Computed values

crystal; case; functional; remark; result
Si(111) surface with all other sites capped by H; band of the bend of SiH bonded to three Si (2 modes per cell) at the reacting site after the step SiH4(g) → SiH3* + H* (at two neighbouring top atoms (bare Si and bare Si)), 1.2 nm² cell; rev-vdW-DF2; the product may have lower forms; intensity-weighted harmonic frequency ΣI_iω_i/ΣI_i 605 cm⁻¹
β-phase Si3N4 (0001) surface with areal densities of 6.0 NH2/nm² and 6.0 NH/nm²; "band of the bend of NH bonded to two Si (the lower in wavenumber of 2 such; one mode per cell) at the reacting site before the step N-H* + SiMe3Cl → N-SiMe2Cl* + CH4, 1.5 nm² cell"; r²SCAN+rVV10; "such values missed their lab check in r2SCAN+rVV10; less sure, as it couples to atoms that were held"; harmonic frequency 772 cm⁻¹
alpha-quartz SiO2; S-on-O substitution complexed with a C-on-Si substitution (S_O–C_Si), charge 0, C1 symmetry, local vibrational mode: the highest of 3, in a phonon gap; HSE06 at r²SCAN's lattice; its lab check passed, but had no case like this; harmonic vibrational frequency 1046 cm⁻¹